Simulation summary

When a surface Rh atom (bonded to 9 Rh, and to Cl of the adsorbate; 0.2 Å above the adsorbate-free surface's top heavy atom; one of 3 alike) beside intact adsorbed InCl3 on bare Rh(111) (coverage 1.01 per nm²) is calculated with RPBE ΔSCF on r2SCAN+rVV10 geometries (remark: its lab check passed, but had no case like this; at best metastable, as a reacted form is lower), the Rh 3d5/2 core-level binding energy relative to EF (calibrated against one experimental peak) is 306.97 eV and the Rh 3d5/2 CLS relative to the substrate component is -0.25 eV.